DFT results

niobium(110) deposited on divanadium carbide (111) by r2SCAN+rVV10 → interface separation energy 4.29 J/m2, work of adhesion Wad (at most 2γ_metal) 4.29 J/m2, contact angle (CA) 43.2 deg, metal–substrate distance 1.49 Å
Fm-3m Pt(100) on Ia-3 Lu2O3(100) by r2SCAN+rVV10 (remark: this method failed a lab check: work of separation) → work of separation per unit area 1.70 J/m2
Ca5P3O12F(11-20)/monoclinic hafnium oxide (10-1) by r2SCAN+rVV10 → work of separation per unit area 1.51 J/m2, minimum interfacial distance 2.12 Å, interfacial dipole energy -1.14 eV
gold(100)/indium monoselenide (0001) [P-6m2] by r2SCAN+rVV10 (remark: this method failed a lab check: work of separation) → work of separation per unit area 0.586 J/m2
PrCd(110)/antimony trisulfide (100) by r2SCAN+rVV10 (remark: this method failed a lab check: work of separation) → work of separation per unit area 1.49 J/m2
Pm-3m TbHg(110) on C2/m AlNbO4(110) by r2SCAN+rVV10 (remark: this method failed a lab check: work of separation) → work of separation per unit area 1.90 J/m2
niobium-tin(110)/beryllium selenide (110) by r2SCAN+rVV10 (remark: this method failed a lab check: work of separation) → work of separation per unit area 2.25 J/m2
magnesium sulfide (100)/CaMg2As2(0001) by r2SCAN+rVV10 → work of separation per unit area 0.755 J/m2, minimum interfacial distance 2.54 Å, interfacial dipole energy 0.144 eV
P42/mnm TiO2(110) on P21 Te2O5(001), fit 2 by r2SCAN+rVV10 → work of separation per unit area 0.846 J/m2, minimum interfacial distance 1.85 Å, interfacial dipole energy 0.332 eV
Fm-3m Cu(111) on Pm-3m YAg(111) by r2SCAN+rVV10 → work of separation per unit area 2.61 J/m2, minimum interfacial distance 2.57 Å, V_CPD 1.49 eV
4H silicon carbide (10-10)/zinc silicon nitride (100), coincidence cell 2 by r2SCAN+rVV10 → work of separation per unit area 2.94 J/m2, minimum interfacial distance 1.63 Å, interfacial dipole energy -0.590 eV
Fm-3m TaC(100) on Fd-3m MgCu2(100) by r2SCAN+rVV10 → work of separation per unit area 2.24 J/m2, minimum interfacial distance 1.90 Å, V_CPD -0.800 eV